Calculated properties

the reaction HCHO* → HCO* + H* on Rh(100) by harmonic transition-state theory on r²SCAN+rVV10//rev-vdW-DF2 (remark: the same calculation in rev-vdW-DF2 missed its lab check on barriers) => lg(k$_{fwd}$/s⁻¹) at 200 °C 12.9, lg(k$_{fwd}$/s⁻¹) at 300 °C 12.9, lg(k$_{fwd}$/s⁻¹) at 400 °C 13.0, log10(k$_{rev}$/s⁻¹) at 300 °C, per site at unit coverages 6.3, log10 γ at 300 °C, γ = reaction probability per gas-surface collision 0.0
the reaction Ru(C2H5)Cp(CO)2* → RuCp(CO)2* + C2H5* on Ru(0001) precovered with 10.1 O per nm², 1.59 nm² cell by harmonic transition-state theory on rev-vdW-DF2 (remark: this method missed its lab check on clean surfaces' barriers; may be too fast, as any rise to the separated fragments isn't counted) => lg(k$_{fwd}$/s⁻¹) at 200 °C 4.5, lg(k$_{fwd}$/s⁻¹) at 300 °C 6.2, lg(k$_{fwd}$/s⁻¹) at 400 °C 7.4
Ir(hfac)(CO)$_{2}$* → Ir(hfac)(CO)* + CO* on Ir(111) at 15.5 Zn per nm² precoverage, 1.61 nm² cell, hfac: hexafluoroacetylacetonate by harmonic transition-state theory on RPBE//rev-vdW-DF2 (remark: may be too fast, as any rise to the separated fragments isn't counted; the reactant is unbound in this method, so this means little) => lg(k$_{fwd}$/s⁻¹) at 200 °C -2.3, lg(k$_{fwd}$/s⁻¹) at 300 °C 0.3, lg(k$_{fwd}$/s⁻¹) at 400 °C 2.2
(CH3)2NNH2* dissociation into N(CH3)2* and NH2* on Mo(110) with 10.7 preadsorbed CO per nm², periodic surface cell of 1.12 square nanometres by harmonic transition-state theory on rev-vdW-DF2 (remark: this method missed its lab check on clean surfaces' barriers; may be too fast, as any rise to the separated fragments isn't counted) => lg(k$_{fwd}$/s⁻¹) at 200 °C 5.1, lg(k$_{fwd}$/s⁻¹) at 300 °C 6.6, lg(k$_{fwd}$/s⁻¹) at 400 °C 7.7